Within r2SCAN+rVV10, TiSr4N4 (P-1, no. 2) is found to have an energy of formation of -1.21 eV/atom.
In3CuZr5 (P-62m, no. 189) was studied in r²SCAN, where its energy of formation equals -0.33 eV/atom.
Within r2SCANh, CoSmSrO4 (I4mm, no. 107) is found to have a density of 7.11 g/cm³ and an energy above competing phases of -3 meV/atom.
the (10-12) Mo3W2Nb4 surface (P-3m1, no. 164) was studied in r²SCAN, where its work function equals 3.89 eV.
Within r²SCAN, Li6ZnO4 (P42/nmc) is found to have a density of 2.92 g/cm³, an energy above competing phases of -10 meV/atom and a cohesive energy of 3.97 eV/atom.
the (100) Zn2Li3F7 surface (Cmc21, no. 36) was studied in r²SCAN, where its surface energy equals 0.48 J/m2.
Al3FeMn2 (P4/mmm, no. 123) was studied in r²SCAN, where its largest atomic moment equals 2.83 μB, its magnetisation equals 0.44 T, its size of the spin polarisation at Fermi level equals 8 % and its lead of parallel spins over the best other order equals -40 meV per magnetic atom.
defect chalcopyrite In2CdSe4 was studied in strained cells' levels (r2SCAN, without spin-orbit coupling), where its electrons' deformation potential equals 2.1 eV.
gamma-CaSO4 (P6222, no. 180) was studied in r2SCAN+rVV10, where its lattice thermal conductivity in its best direction at 300 K by the Boltzmann equation in r2SCAN equals 3.88 W/(m K).
pyrochlore In2Mn2O7 was studied in an independent-particle absorption spectrum (r2SCAN+rVV10, shifted to HSE06's gap), where its limiting solar efficiency of a film 30 nm thick equals 0.174 %, its computed height of the onset of absorption above the band gap equals 0.99 eV, its birefringence at 589 nm equals 0.000 and its refractive index at 589 nm equals 2.59.
Within HSE, ZnCd2MgTe4 (I-4, no. 82) is found to have a lattice thermal conductivity in its best direction at 300 K by the Boltzmann equation in HSE06 of 5.51 W/(m K) and a rise in the lattice thermal conductivity in HSE06 at 300 K with one isotope of each element of 1.8 %.
the (01-12) GeSb3Se6 surface (R3, no. 146) was studied in r2SCAN+rVV10, where its surface energy equals 0.22 J/m2.